With ωB97X-D3(BJ), we obtain for the gas-phase protolysis Ta(CH3O)(CH3)2Cl2 + CH3OH → Ta(CH3O)2(CH3)Cl2 + CH4 a length of the newly formed Ta–O bond in the first product of 1.87 angstrom, a Mayer bond index for the Ta-O bond formed in the first product of 1.19, a charge on Ta in the first product from Hirshfeld population analysis of 0.71 e, a d(H–C) of the new bond in the second product of 1.10 angstrom and a second-product Mayer bond order for the newly created H–C bond of 1.00.

With ωB97X-D3(BJ), we obtain for the transition state of the gas-phase silylation Ta(CH3O)5 + SiH4 → Ta(CH3O)4(SiH3) + CH3OH (singlet path) a r(Ta–O) for the bond being broken of 2.15 angstrom, a Mayer bond index of the breaking Ta···O bond of 0.50, a r(H–Si) for the bond being broken of 1.87 angstrom, a Mayer bond index of the breaking H···Si bond of 0.38, a bond-forming Ta···Si distance of 2.94 angstrom and a Mayer bond order of the forming Ta-Si bond of 0.49.

With ωB97X-D3(BJ), we obtain for the exit-channel complex of the gas-phase TaH2(CH3O)3 + AlH3 → TaH3(CH3O)2 + AlH2(CH3O) ligand exchange (singlet state) a Ta–O distance (bond broken in the reaction) of 2.17 angstrom, a tantalum-oxygen bond order from Mayer analysis for the bond that the reaction breaks of 0.42, an Al–H distance (bond broken in the reaction) of 3.60 angstrom, an aluminum-hydrogen bond order from Mayer analysis for the bond that the reaction breaks of 0.00, a tantalum–hydrogen distance for the bond that the reaction forms of 1.76 angstrom and a Mayer bond index of the Ta-H bond that the reaction creates of 1.00.

Calculations on the reactant complex of the gas-phase protolysis Ta(CH3O)3(OH)2 + H2O → Ta(CH3O)2(OH)3 + CH3OH (singlet) with ωB97X-D3(BJ) yield a Ta–O distance (bond broken in the reaction) of 1.92 angstrom, a tantalum-oxygen bond order from Mayer analysis for the bond that the reaction breaks of 1.09, a H–O distance (bond broken in the reaction) of 0.97 angstrom, a hydrogen-oxygen bond order from Mayer analysis for the bond that the reaction breaks of 0.96, a tantalum–oxygen distance for the bond that the reaction forms of 2.40 angstrom and a Mayer bond index of the Ta-O bond that the reaction creates of 0.34.